Simulation summary

Cu₂ZnI₄ (I4̄2m); vdW-DF-cx; enthalpy of formation: -0.52 eV/atom
HgCd₃Se₄ (P4̄3m); PET-OMat-S (machine-learned potential); enthalpy of formation: -0.51 eV/atom
SrAgSb (P6̄m2); DFT-PBEsol; enthalpy of formation: -0.71 eV/atom
AgIn₂Sn (P4mm); PET-OMat-S (machine-learned potential); enthalpy of formation: 0.00 eV/atom
LiIrAs₂O₆ (R3); MACE-MPA-0 (machine-learned potential) (remark: doubtful: it relaxed to a cell whose proportions differ from the given one's by over 8%); enthalpy of formation: -1.27 eV/atom
Zn₂CdHgS₄ (P4̄2m); DFT-r2SCAN; enthalpy of formation: -0.74 eV/atom
CaInAlCl₄F₂ (C2); PET-MAD-S 1.6 (machine-learned potential); enthalpy of formation: -2.46 eV/atom
Mg₂Hg₂Se₃Te (P3m1); DFT-r2SCAN; enthalpy of formation: -0.76 eV/atom
ScCu₄Zn (F4̄3m); DFT-PBEsol; enthalpy of formation: -0.23 eV/atom
LaInSi (Pmmm); DFT-r2SCAN; enthalpy of formation: -0.61 eV/atom
B₄As₃P (P4̄3m); PET-OMAD-S (machine-learned potential); enthalpy of formation: -0.12 eV/atom
Ba2HFCl2 (P-4m2); DFT (LDA) (remark: doubtful: it includes the strain energy of another functional's geometry); enthalpy of formation: -2.64 eV/atom
MoCu2Au2 (P-3m1); DFT-r2SCAN; enthalpy of formation: 0.18 eV/atom
TiRuPdPt (Pmmm); DFT-r2SCAN; enthalpy of formation: -0.60 eV/atom
LuKO2 (R-3m); DFT-r2SCAN; enthalpy of formation: -2.77 eV/atom
Cs₂HgS₂ (I4/mmm); BEEF-vdW; enthalpy of formation: -0.93 eV/atom